DFT results

Mg_Al near the a-Al2O3/a-InGaZnO4 interface, 0.5 Å into the amorphous Al2O3 from interface 2, at a site bonded to 4 O by HSE (remark: one site in one model; shallow levels aren't counted) -> equilibrium trap charge state with E_F at E_v of a-InGaZnO4 1 e, stable charge state at the CBM of amorphous InGaZnO4 -1 e
Zn_Si near the a-SiO2/a-InGaZnO4 interface, 5.7 Å into the amorphous SiO2 from interface 2, at a site bonded to 4 O by HSE (remark: one site in one model; shallow levels aren't counted; includes a wider rearrangement of the stack) -> equilibrium trap charge state with E_F at E_v of a-InGaZnO4 0.00 e, stable charge state at the CBM of amorphous InGaZnO4 -2 e
O vacancy with added H near the amorphous HfO2/amorphous InGaZnO4 interface, 6.3 Å into the amorphous InGaZnO4 from interface 1 by HISS (remark: one site in one model; shallow levels aren't counted; the passivant doesn't stay bonded at the defect; includes a wider rearrangement of the stack; its depth differs with its charge) -> equilibrium trap charge state with E_F at E_v of a-InGaZnO4 3 e, stable charge state at the CBM of amorphous InGaZnO4 1 e